Calculated properties

## Hf$_3$ZrIn$_4$N$_8$ (I4mm)
HSE results
remark: doubtful: it includes the strain energy of another functional's geometry
energy of mixing from HfInN2 and ZrInN2 in the P4/nmm structure: -1.405 meV/atom

## HfZr$_3$In$_4$N$_8$ (I4mm)
HSE results
remark: doubtful: it includes the strain energy of another functional's geometry
energy of mixing from HfInN2 and ZrInN2 in the P4/nmm structure: -1.372 meV/atom

## HfZrIn2N4 (Imma)
r²SCAN+SOC results
remark: doubtful: it includes the strain energy of another functional's geometry
energy of mixing from HfInN2 and ZrInN2 in the P4/nmm structure: -1.134 meV/atom